| Compound | Case | Functional | Remark | Isotropic hyperfine constant A_iso of ¹H [MHz] | ¹H hyperfine coupling tensor principal component (smallest in magnitude) [MHz] | ¹H HFCC (intermediate-magnitude principal component) [MHz] | ¹H hyperfine interaction along the principal axis of strongest coupling [MHz] |
|---|---|---|---|---|---|---|---|
| amorphous form of InGaZnO4 | H atom (neighbours Ga at 1.68 Å (which has 4 O), In at 2.05 Å (5 O); nearest O at 2.49 and 2.50 Å) at an O vacancy holding two H (charge +1; as two H on metals; the missing O was bonded to 2 In, 1 Ga and 1 Zn; nearest metals Ga at 2.1 Å, In at 2.2 Å, Zn at 2.3 Å, In at 2.5 Å and Zn at 3.2 Å) | DFT-r2SCAN | a learned potential made the glass; the structure isn't a minimum in HSE06; this form is never the stable one in HSE06 | 5 | 3.6 | 3.7 | 7.7 |